formula  space group  case  functional  remark  result
amorphous phase of InGaZnO4 (3 K/ps quench)  -  In atom (bonded to 5 O; to 6 O without the defect; 3.67 Å from the defect) at interstitial H (charge -1; as a hydroxyl; nearest metals Ga at 2.4 Å, Ga at 2.4 Å, Zn at 2.5 Å, In at 3.1 Å and In at 3.2 Å)  LAK on r2SCAN geometries  such values missed their lab check, which had only other elements; a learned potential made the glass; metals trap two of the electrons, and in HSE06 such forms are almost never as stable as charge +1; includes a lasting rearrangement of the glass  ¹¹⁵In nuclear quadrupole coupling constant (C_Q) -97 MHz
the gas-phase dissociation NbO(NH2) → NbO + NH2  -  -  CCSD(T)//ωB97X-D3(BJ)  not checked against measurements; some of this molecule's thresholds have a large triples correction  0 K bond dissociation energy 3.63 eV
TiO2/GeO2 superlattice (anatase structure, (001) orientation)  -  2 and 2 cation planes in turn, stress-free, space group P21/m, the ideal anatase cell's axes a ≤ b  LDA  not checked against measurements  a 3.661 Å; lattice parameter b 3.696 Å; c 9.483 Å; V per formula unit 32.07 Å³; maximum lattice angle deviation from 90° 1.6 degrees
bare Ru(0001)  -  reaction [C6H13S]* + Ru(EtCp)2 → EtCp* + [C6H13S]Ru(EtCp) (Ru(EtCp)2 = bis(ethylcyclopentadienyl)ruthenium) at a full inhibitor layer of hexanethiol (bound by HexSH → C6H13S* + ½ H2; 5.7 per nm²), 1.57 nm² cell, gas at 10 Pa  transition-state theory on r2SCAN+rVV10  not checked against measurements; an inhibitor lifts off the surface, over an unknown barrier; from a constrained structure, not a true saddle; with estimated vibrations  log10(A / s⁻¹) for the reaction from the adsorbed state at 250 °C 12.8; log10 of the rate constant from the adsorbed state in s⁻¹ at 250 °C -49.9
the reaction Rh(C2H4)2(acac)(g) + 23/2 O3(g) → Rh(s) + 2 C2H4(g) + 5 CO2(g) + 23/2 O2(g) + 7/2 H2O(g)  -  acac: acetylacetonate  rev-vdW-DF2  this method missed its lab check, putting depositions too far uphill  electronic contribution to the reaction energy -38.45 eV; free energy change of the reaction at 200 °C, 1 bar of each gas -45.01 eV; free energy change of the reaction at 300 °C, 1 bar of each gas -46.39 eV; free energy change of the reaction at 400 °C, 1 bar of each gas -47.73 eV
β-Si3N4  -  complex of a Mg atom occupying a Si lattice site and a N vacancy (MgSi–VN), on the N site with 3 Si neighbours at a mean 1.73 Å, net spin 1 μB at charge 0 and 0 μB at charge -1  r2SCAN + one-dimensional multiphonon theory with HSE06 coupling  one charge is never the lowest (negative U); from an extrapolated curve; near or past the s-wave limit, so it only shows fast capture; such values missed their lab check badly, and real capture can be far faster  σ_p (direct multiphonon, 300 K, q = -1) 1e-15 cm²
TaN(001)/a-HfO2/TaN(001) stack with 4.8 excess O nm⁻² and an interstitial H  -  3.2 Å inside the electrode from interface 1, 8.0×10¹³ per cm²  LAK  one site in one model; includes a wider rearrangement of the stack; not checked against measurements  defect formation energy, E_F set by the metal electrode, μ from the total energy of the H2 molecule 0.47 eV
amorphous mixed oxide of indium, gallium and zinc in the atomic proportions 4:1:1  -  In atom (bonded to 6 O; 3.82 Å from the defect) at an O vacancy holding two H (charge 0; as two H on metals; the missing O was bonded to 2 In, 1 Ga and 1 Zn; nearest metals Ga at 2.0 Å, In at 2.4 Å, Zn at 2.4 Å, In at 2.5 Å and In at 3.2 Å)  r²SCAN  not checked against measurements; a learned potential made the glass; with the core hole its sign may differ  initial-state In 1s core-level binding energy shift relative to the In average in the defect-free film 0.04 eV; defect-induced initial-state shift in the In 1s binding energy of the same atom 0.07 eV
single gas-phase pair of neutral Ti and Br atoms  -  lowest electronic state found, positive if the Br end is positive  scalar-relativistic r2SCAN  -  dipole moment at R = 0.6 Å 0.90 D; dipole moment at R = 0.7 Å 1.64 D; dipole moment at R = 0.8 Å 1.99 D; dipole moment at R = 0.9 Å 1.37 D; dipole moment at R = 1 Å 0.22 D; dipole moment at R = 1.1 Å 0.23 D
Os  P63/mmc  free-standing [0001] nanowire (d = 0.46 nm), 5 atoms per repeat  RPBE on rescaled r2SCAN geometries  the relaxation wasn't fully converged; functionals differ widely on its moments  g(E_F), electronic density of states per atom at the Fermi level 0.893 states/(eV atom)
an O vacancy near the interface of Al2O3 on GaN(0001)  -  3.8 Å into the amorphous Al2O3 from interface 2, the N face, (000-1), of GaN against Al2O3, at a site bonded to 4 Al  HSE06  one site in one model; shallow levels aren't counted; a lower structure may be missing  q (E_VBM ≤ E_F ≤ E_CBM, GaN) 2 e
La-doped wurtzite Al0.75Sc0.25N with La on 16.7% of cation sites  -  stress-free, one quasi-random Al28Sc12La8N48 cell  LDA  -  v_L along c at constant D 7.42 km s⁻¹
zinc blende AlAs  F-43m  Ge atom occupying an Al lattice site (GeAl), charge +1, atom: As with 1 Ge at 2.46 Å and 3 Al at 2.49 Å, 2.5 Å from the defect  r²SCAN  -  ground-state Bader charge of As -1.51 e; defect-induced change in the Bader charge on arsenic 0.50 e
bixbyite In2O3  -  Fe atom occupying an In lattice site (FeIn), on the In site with 6 O neighbours at a mean 2.19 Å, net spin 4 μB at charge +1 and 5 μB at charge 0  r²SCAN  such values missed their lab check  effective vibrational quantum ħΩ at charge +1 along the generalized coordinate Q between charge states +1 and 0 35 meV; structural relaxation energy of the q = 0 state from the atomic positions of the q = +1 state 0.97 eV; dimensionless Huang–Rhys coupling constant S for the defect relaxing in charge state 0 from its charge +1 geometry 24; effective vibrational quantum ħΩ at charge 0 along the generalized coordinate Q between charge states +1 and 0 36 meV
Cu interstitial in a-TiO2  -  charge +2, Fermi level at mid-gap, mean over cells' lowest sites  DD-PBE0 on r2SCAN geometries  not checked against measurements; a learned potential made the glass  E_sol vs. isolated Cu atom -4.06 eV
HfSi  Pnma  Si-on-Hf antisite defect (SiHf), lowest such form found  RPBE + dilute-defect thermodynamics  not checked against measurements  effective formation energy at 300 °C in the stoichiometric crystal 2.89 eV; apparent activation energy of defect formation at 300 °C for a 0.2 at.% Hf excess 6.89 eV; apparent activation energy of defect formation at 300 °C for a 0.2 at.% Si excess 0.00 eV